First-principles data

HSE06 predicts that an Ag–H defect pair (Ag_Zn–H_i) in O1 Zn1 (charge +1, spin 1/2, about Cs symmetry, nucleus: Ag with 3 O at 2.02 to 2.17 Å and 1 H at 2.05 Å, part of the defect and with the most spin) (remark: transition-metal guests' couplings missed their lab check; sensitive to the k-mesh; the orbital term is left out, and may be large) has a ¹⁰⁷Ag isotropic hyperfine parameter A_iso of 14.3 MHz and a silver-107 anisotropic hyperfine interaction parameter b (with A∥ = a + 2b) of 25.4 MHz.